Simulation summary

LaSBr [P21/c, monoclinic] | r2SCAN meta-GGA | enthalpy of formation -2.45 eV per atom
BaTaO2N [P4/mmm, tetragonal] | r²SCAN+rVV10 | enthalpy of formation -2.66 eV per atom
SmRh2B2C [P4/mmm, tetragonal] | r2SCAN meta-GGA | enthalpy of formation -0.54 eV per atom
ZrRhGa [Pnma, orthorhombic] | DFT (PBEsol) | enthalpy of formation -0.83 eV per atom
LuCuAs2 [P4/nmm, tetragonal] | r2SCAN meta-GGA | enthalpy of formation -0.85 eV per atom
MgPt2Zn [P4/mmm] | r2SCAN meta-GGA | enthalpy of formation -0.78 eV per atom
CsSbO3 [R-3, rhombohedral] | rev-vdW-DF2 | enthalpy of formation -1.64 eV per atom
NpOTe [P4/nmm, tetragonal] | r2SCAN meta-GGA | enthalpy of formation -2.48 eV per atom
Li3TcO5 [P-1] | r²SCAN+rVV10 | enthalpy of formation -1.91 eV per atom
LuO(OH) [P21/m, monoclinic] | r2SCAN meta-GGA | enthalpy of formation -2.84 eV per atom
Li2SnPoO6 [Pnn2, orthorhombic] | r²SCAN+rVV10 | enthalpy of formation -1.58 eV per atom
CsNbB2O6 [Pmn21, orthorhombic] | r2SCAN meta-GGA | enthalpy of formation -2.71 eV per atom
UIrSi3 [I4mm, tetragonal] | r2SCAN meta-GGA | enthalpy of formation -0.69 eV per atom
BaY2MgO5 [Immm, orthorhombic] | r2SCAN meta-GGA | enthalpy of formation -3.43 eV per atom
Ba3Pd2Tl [P-3m1, trigonal] | r2SCAN meta-GGA | enthalpy of formation -0.42 eV per atom
LiAlTe2 [P-4m2, tetragonal] | r²SCAN+rVV10 | enthalpy of formation -0.81 eV per atom
MgNiSi [Pnma] | r2SCAN meta-GGA | enthalpy of formation -0.43 eV per atom
CaSn(BO3)2 [R-3] | r2SCAN meta-GGA | enthalpy of formation -2.63 eV per atom
ErMn2Ge2 [I4/mmm, tetragonal] | r2SCAN meta-GGA | enthalpy of formation -0.56 eV per atom
LiAlSi2N4 [I-4, tetragonal] | r2SCAN meta-GGA | enthalpy of formation -1.36 eV per atom
CaY2Se4 [Imma, orthorhombic] | r2SCAN meta-GGA | enthalpy of formation -2.22 eV per atom
Sr3SnSe4 [Pmm2, orthorhombic] | r²SCAN+rVV10 | enthalpy of formation -1.88 eV per atom
BaPdAg [P63/mmc, hexagonal] | DFT (PBEsol) | enthalpy of formation -0.33 eV per atom
Li3(SO4)Cl [P4/nmm] | r2SCAN meta-GGA | enthalpy of formation -2.03 eV per atom